Computed values

We ran r²SCAN+rVV10 on the reaction O-SiHMe(OEt)* + H2O → O-SiHMe(OH)* + EtOH (co-reactant's ligand exchange; following O-H* + SiHMe(OEt)2 → O-SiHMe(OEt)* + EtOH; the grafted Si is bonded to one O of the surface) on amorphous SiO2 surface with an OH density of 4.1 nm⁻² (1.45 nm² cell) (remark: one patch of a glass that a learned potential made) and found that its Bader net atomic charge on the reacting Si atom, transition state is 3.13 e.

When Cu_Hf in HZO [Pc] (polar orthorhombic phase, Hf and Zr in alternate (001) planes, charge +2, spin 3/2, about C1 symmetry, nucleus: O with 1 Zr at 2.22 Å, 1 Hf at 2.25 Å and 1 O at 2.50 Å, with the most spin) is calculated with HSE06 hybrid DFT (remark: a lower, rearranged state exists), the N_p↑ − N_p↓ in the atom's PAW sphere is 0.726 electrons.

When the gas-phase dissociation HfCp2(OMe) → HfCp2 + OCH3 is calculated with PBE0-D3(BJ)//ωB97X-D3(BJ) (remark: not checked against measurements; a ground state's spin is unsure), the bond dissociation energy (BDE) at 0 K is 4.82 eV.

We ran r2SCAN meta-GGA on an O atom (bonded to 1 In and 2 Ga at 1.84 to 2.12 Å) (the lower in coupling of 2 such) in amorphous indium gallium zinc oxide with an atomic ratio of In:Ga:Zn = 2:2:1 (defect-free, quenched sample 4) (remark: such values missed their lab check; a learned potential made the glass) and found that its C_Q (e²qQ/h) of ¹⁷O is 5.58 MHz and its EFG asymmetry parameter η is 0.28.

We ran HSE06 on r²SCAN geometries on an O atom (bonded to 1 Ga and 2 Zn; 3.78 Å from the defect) at an O vacancy (charge +2; the missing O was bonded to 2 Ga and 1 Zn; nearest metals Ga at 2.2 Å, Zn at 2.3 Å, Ga at 2.6 Å, Zn at 3.0 Å and Ga at 3.3 Å) in InGaZnO4 in a low-density amorphous state at 5.24 g/cm³ (remark: such values missed their lab check; a learned potential made the glass; the structure isn't a minimum in HSE06; includes a lasting rearrangement of the glass) and found that its C_Q (e²qQ/h) of ¹⁷O is 5.78 MHz.

When the 180° domain wall on (21-30) in wurtzite Al0.667Ga0.333N (an IDB* with a kink every 2½ cells, whose step moves those kinks, one random arrangement of 216 sites) is calculated with r²SCAN+rVV10, the average bond length of Al in the domain interior is 1.891 angstrom, the average bond length of Ga in the domain interior is 1.942 angstrom, the mean bond distance around Al atoms at the domain wall is 1.885 angstrom and the mean bond distance around Ga atoms at the domain wall is 1.934 angstrom.

When CH2NH* on Co(0001) is calculated with detailed balance with unit sticking on optB88-vdW//rev-vdW-DF2 (remark: the same calculation in rev-vdW-DF2 missed its lab check on binding energies), the lg(k_des/s⁻¹) at T = 200 °C is 3.0, the lg(k_des/s⁻¹) at T = 300 °C is 5.5 and the lg(k_des/s⁻¹) at T = 400 °C is 7.2.

When the etch step (*N)2(*NH)SiF + H2O(g) → (*N)2SiF(OH)···*NH2 (H2O adding across the Si-N back bond (to *NH); biaxially strained by +2%) on (0001) face of beta-Si3N4 carrying 6.0 NH2 and 6.0 NH groups per square nanometer (1.56 nm² cell) is calculated with transition-state theory on HSE06-D3(BJ)//r²SCAN+rVV10 (remark: r2SCAN+rVV10 missed its lab check on barriers), the log10 of the reaction rate per free site in s⁻¹ from the gas phase at 1 Torr and 25 °C is -18.7, the log10 of the reaction rate per free site in s⁻¹ from the gas phase at 1 Torr and 250 °C is -10.1, the log10 of the reaction rate per free site in s⁻¹ from the gas phase at 1 Torr and 600 °C is -5.3, the base-10 logarithm of the first-order rate constant in s⁻¹ for reaction of the adsorbed reactant at 25 °C is -15.2, the base-10 logarithm of the first-order rate constant in s⁻¹ for reaction of the adsorbed reactant at 250 °C is -4.1 and the base-10 logarithm of the first-order rate constant in s⁻¹ for reaction of the adsorbed reactant at 600 °C is 1.8.

When Sb_Ga in beta-gallium(III) oxide [C2/m] (charge 0, on the Ga site with 6 O at 1.94 to 2.07 Å, atom: O with 2 Ga at 1.82 Å and 1 Sb at 2.15 Å, 2.1 Å from the defect) is calculated with PBEsol ΔSCF on r²SCAN geometries (remark: such values missed their lab check), the O 1s binding energy shift with respect to the corresponding site in the pristine bulk is -0.47 eV and the O 1s XPS chemical shift vs. the mean of all oxygen sites in the defect-free crystal is -0.36 eV.

When N2O adsorbed on Si0.5Ge0.5(100) with OH on the Si and H on the Ge of each dimer, on alternate sides of the row (coverage 0.82 per nm², reacted: split into N2 (unbound) and O (on Si), 1 N-O bond opened) is calculated with RPBE-D3//r²SCAN+rVV10 (remark: not checked against measurements; one random arrangement of the alloy; other products may be lower), the reactive adsorption energy from the gas (negative if exothermic) is -3.95 eV.

We ran ωB97M-V//r²SCAN+rVV10 on SiMe3Cl adsorbed on a free monolayer of WSe2 (coverage 0.66 per nm², intact) (remark: not checked against measurements) and found that its ΔE_ads (negative means binding) is -0.46 eV.

When a surface Mo atom (bonded to 10 Mo, and to N of the adsorbate; 0.2 Å above the adsorbate-free surface's top heavy atom; one of 4 alike) beside the adsorbed product of the step Ta(NMe2)5 → Ta(NMe2)4* + NMe2* on bare Mo(110) (coverage 0.89 per nm²) is calculated with r²SCAN on r²SCAN+rVV10 geometries (remark: the product may have lower forms), the ground-state q_Bader(Mo) is 0.13 e, the Bader charge on Mo in the core-hole state, including the charge of the hole is -0.33 e and the initial-state ΔBE(Mo 3d5/2) range across like atoms (max − min) is 0.10 eV.

When the aqueous equilibrium [Ru(SO4)(H2O)5]⁺ + SO4²⁻ ⇌ [Ru(SO4)2(H2O)4]⁻ + H2O (ligand, in any protonation state: sulfate) is calculated with r²SCAN-D4/SMD//B3LYP-D4 with no outer waters (remark: the same calculation in ωB97M-V/SMD missed its lab check; the method's mean absolute error on like measurements is 8.8 log units), the log stability constant (log₁₀ K) at 25 °C is 16.7.

We ran LAK on r²SCAN geometries on an O atom (bonded to 1 In, 2 Ga and 1 Zn; to 2 Ga and 1 Zn without the defect; 3.12 Å from the defect) at an O vacancy (charge +2; the missing O was bonded to 2 Ga and 1 Zn; nearest metals Zn at 1.6 Å, Ga at 2.4 Å, Ga at 2.7 Å, Zn at 3.5 Å and Ga at 3.5 Å) in amorphous indium gallium zinc oxide with an atomic ratio of In:Ga:Zn = 2:3:1 (remark: such values missed their lab check; a learned potential made the glass) and found that its C_Q (e²qQ/h) of ¹⁷O is 2.89 MHz.

When the gas-phase dissociative electron attachment e⁻ + Co(CO)2(NO)(NCMe) → Co(CO)2(NCMe)⁻ + NO (NCMe: acetonitrile) is calculated with PBE0-D3(BJ)//ωB97X-D3(BJ) (remark: not checked against measurements; the double hybrid and the other functionals disagree), the thermochemical reaction threshold ΔE(0 K) is 1.31 eV.

When the gas-phase ion-pair formation e⁻ + Zr(NCO)4 → Zr(NCO)3⁺ + NCO⁻ + e⁻ is calculated with ωB97M-V//ωB97X-D3(BJ) (remark: not checked against measurements), the thermochemical reaction threshold ΔE(0 K) is 8.89 eV.

We ran B2GP-PLYP-D3(BJ)//ωB97X-D3(BJ) on the gas-phase dissociative ionization e⁻ + CrO2HEt → Cr(O)HEt⁺ (rearranged) + O + 2 e⁻ (remark: not checked against measurements; the double hybrid and the other functionals disagree; spin-contaminated) and found that its thermochemical reaction threshold ΔE(0 K) is 13.61 eV.

We ran r²SCAN+rVV10 on an O atom (in C4H10AlO; bonded to C and Al) of reacted AlMe2(OiPr) (split into C4H10AlClO (with Cl from the slab, with no bond to the surface) and CH3 (on Si)) on Si(100)-(2×1):Cl with Cl–Si–Si–Cl dimers (coverage 0.85 per nm²) (remark: other products may be lower) and found that its interatomic distance between bonded O and C atoms is 1.42 angstrom, its interatomic distance between bonded O and Al atoms is 1.68 angstrom and its height above the topmost non-hydrogen atom of the adsorbate-free surface is 2.9 angstrom.

We ran PBEsol on r²SCAN geometries on one impact of a neutral 15 eV He atom on clean (100) surface of tungsten (incident along the normal, on a line that passes 0.81 Å from W at the top and 1.67 Å from W 1.5 Å below the top, slab at 0 K, at the moment of the greatest force on the projectile) (remark: not checked against measurements; one trajectory, not a mean) and found that its potential energy change ΔE_pot from the resting slab and far-off projectile is 8.94 eV.

We ran RPBE at r²SCAN's lattice on Zn on Ga's site next to interstitial H in wurtzite GaN [P63mc] (charge 0, C3v symmetry, local vibrational mode: the 3rd highest of 3, mostly of atoms other than the defect's H, in a phonon gap) (remark: its lab check passed, but had no case like this) and found that its ω_harm is 500 cm-1.

We ran r²SCAN+rVV10 on MoOCl4 adsorbed on clean copper (111) surface (0.88 nm² cell) and found that its dipole moment change per cell upon adsorption (positive end outward = positive) is -0.13 e Å, its adsorption-induced work function change is 0.29 eV, its vibrational zero-point term in the adsorption energy is 0.00 eV and its molar entropy of adsorption (harmonic) at 250 °C and 1 bar is -173 J/(mol K).

When the aqueous reaction HF + SiF(SiH3)3 → SiF2(SiH3)2 + SiH4 (undissociated molecules at 1 mol/L in pure water, no explicit solvent) is calculated with ωB97M-V/C-PCM//B3LYP-D4 (remark: checked against only a few measurements), the change in Gibbs energy on reaction at 25 °C is -131.6 kJ/mol.

We ran CCSD(T)//ωB97X-D3(BJ) on gas-phase negative ion formation via e⁻ + SiHFI → SiHF⁻ + I (remark: not checked against measurements) and found that its thermochemical reaction threshold ΔE(0 K) is 1.11 eV.

We ran transition-state theory on r²SCAN+rVV10 on the reaction [C2H3O2]* + Hf(NMe2)4 → NMe2* + [C2H3O2]Hf(NMe2)3* (Hf(NMe2)4 = tetrakis(dimethylamido)hafnium) at a full inhibitor layer of acetic acid (bound by AcOH → C2H3O2* + H*; 3.2 per nm²), less one molecule per cell, on bare TiSi2 (C54) (001) (1.57 nm² cell, gas at 10 Pa) (remark: not checked against measurements; an unconfirmed saddle; the product can fall back, so it assumes a further step that takes 1 s; the slab has a lower form; with estimated vibrations) and found that its log10 of the site-normalised net rate (s⁻¹) at 150 °C, parallel reactions not considered is -5.2, its log10 of the site-normalised net rate (s⁻¹) at 250 °C, parallel reactions not considered is -7.5 and its log10 of the site-normalised net rate (s⁻¹) at 350 °C, parallel reactions not considered is -9.3.